Simulation summary

We ran PBEsol ΔSCF on r2SCAN+rVV10 geometries on a C atom (in C6H18MoN3; bonded to 3 H and N; one of 6 alike) of reacted Mo(NMe2)4 (split into C6H18MoN3 (on O) and C2H6N (on Si)) on dried amorphous SiO2 surface with strained, exposed Si and a free OH density of 1.4 nm⁻² (adsorption density 0.69 nm⁻²) (remark: its lab check passed, but had no case like this; one small patch, and a learned potential made the glass; the surface is metastable, as it has a lower form; other products may be lower) and found that its core-level C 1s binding energy (from the vacuum level of the adsorbate-free surface, calibrated to one measured line) is 290.52 eV.